First-principles data

crystal & system & functional & result \\
\hline
scandium-doped Hf$_{0.5}$Zr$_{0.5}$O$_2$, monoclinic P21/c polymorph, 6.25% cation-site substitution, 1.56% of O sites vacant as compensation & film constrained in plane to the (001) net of the polar phase, biaxially strained by +2%, own lowest-energy orientation, alloy modeled by one Hf$_{15}$Zr$_{15}$Sc$_2$O$_{63}$ SQS & r²SCAN+rVV10 & Bader charge of Sc (average) 2.11 e; Bader charge of Hf (average) 2.72 e; Bader charge of Zr (average) 2.68 e; Bader charge of O (average) -1.35 e \\
Sc:ZrO$_2$ in the antipolar Pbca phase, 6.25 cation% Sc, with compensating V_O on 1.56% of O sites & film constrained in plane to the (111) net of the polar phase, biaxially strained by +3%, own lowest-energy orientation, alloy modeled by one Zr$_{30}$Sc$_2$O$_{63}$ SQS & r²SCAN+rVV10 & Bader charge of Sc (average) 2.12 e; Bader charge of Zr (average) 2.69 e; Bader charge of O (average) -1.35 e \\
polar orthorhombic (Pca21) Hf0.5Zr0.5O2 with Sc on 12.5% of the cation sites and compensating vacancies on 3.12% of the O sites & (001) film at +2% biaxial strain, one quasi-random Hf14Zr14Sc4O62 cell & r²SCAN+rVV10 & Bader charge of Sc (average) 2.12 e; Bader charge of Hf (average) 2.73 e; Bader charge of Zr (average) 2.68 e; Bader charge of O (average) -1.36 e \\
polar Pca2₁ phase of HfO$_2$ with 6.25 cat.% Sc and compensating vacancies on 1.56% of O sites & (111) layer biaxially strained by -1%, one Hf$_{30}$Sc$_2$O$_{63}$ quasirandom cell, no configurational averaging & r²SCAN+rVV10 & Bader charge of Sc (average) 2.11 e; Bader charge of Hf (average) 2.73 e; Bader charge of O (average) -1.36 e \\
Pbcn-phase Hf$_{0.5}$Zr$_{0.5}$O$_2$ with Sc and Nb substituting 12.5% and 12.5% of the cations, respectively & 0 GPa, Hf$_{12}$Zr$_{12}$Sc$_4$Nb$_4$O$_{64}$ quasirandom supercell, single configuration & r²SCAN+rVV10 & Bader charge of Sc (average) 2.14 e; Bader charge of Hf (average) 2.73 e; Bader charge of Zr (average) 2.70 e; Bader charge of Nb (average) 2.90 e; Bader charge of O (average) -1.33 e \\